In on Mo's site in amorphous Mo2C, mean over sites by r²SCAN (remark: not checked against measurements; a learned potential made the glass; sites were chosen for an easy hop of the host's atom) => binding energy to a neighbouring Mo vacancy (positive if they attract) 0.52 eV
Y substituted at the Mo position in non-crystalline MoN, averaged over sites by r²SCAN (remark: not checked against measurements; a learned potential made the glass; the glass settled further at some sites; only 2 sites gave a value; sites were chosen for an easy hop of the host's atom) => binding energy to a neighbouring Mo vacancy (positive if they attract) 1.57 eV, activation energy of the vacancy hop relative to Mo's own (barrier difference less binding) -2.48 eV
Nb substituted at the Mo position in non-crystalline MoN, averaged over sites by r²SCAN (remark: not checked against measurements; a learned potential made the glass; only 2 sites gave a value; sites were chosen for an easy hop of the host's atom) => binding energy to a neighbouring Mo vacancy (positive if they attract) 0.24 eV, activation energy of the vacancy hop relative to Mo's own (barrier difference less binding) -0.55 eV